Computed values

Crystal; Symmetry; Method; Remark; Alloy formation enthalpy from the R3m parent compounds KNbO3 and RbNbO3 [meV atom⁻¹]
K2 Nb3 O9 Rb1; P3m1; CAM-B3LYP; doubtful: it includes the strain energy of another functional's geometry; 2.737